- AlGa2N3 (space group I-4m2): DFT (PBE) Debye temperature (elastic) 677.8 K
- WTiC2 (space group P4/mmm): revPBE Debye temperature (elastic) 692.4 K
- B5P3AsSb (space group R3m): PET-OMAD-S (machine-learned potential) Debye temperature (elastic) 684.0 K
- GaSc2YN4 (space group P4/mmm): DFT (PBE) Debye temperature (elastic) 685.9 K
- HfZnP2 (space group R3m): DFT (PBE) Debye temperature (elastic) 197.4 K
- CdZn3S3Se (space group Amm2): r2SCAN meta-GGA Debye temperature (elastic) 290.4 K
- In2GaAlSb4 (space group Cm): DFT (PBEsol) (remark: doubtful) Debye temperature (elastic) 214.8 K
- GaIn3As3P (space group Amm2): DFT (PBEsol) Debye temperature (elastic) 265.9 K
- TiSiO4 (space group F-43m): r2SCAN meta-GGA Debye temperature (elastic) 471.2 K
- HgY (space group Pm-3m), constrained to the YZn lattice: DFT (PBEsol) Debye temperature (elastic) 207.4 K
- wurtzite AlSb: SCAN Debye temperature (elastic) 295.4 K; vs experiment: AlSb (zincblende, F-43m): Debye temperature = 292 K (300 K)
- Fe3Au (space group Pm-3m): WC Debye temperature (elastic) 308.0 K